Simulation summary

Formula	System	Method	H self-force constant along the softest principal axis [eV/Å²]	Intermediate principal on-site spring constant k_mid of hydrogen [eV/Å²]	Maximum principal value of the onsite force-constant tensor Φ_ii of the hydrogen atom [eV/Å²]
cubic ZnTe	H substituting for Te, net charge +1, off-centre H in the optimised geometry, akin to an interstitial with an adjacent vacancy	hybrid DFT (HSE06)	1.3	1.9	4.5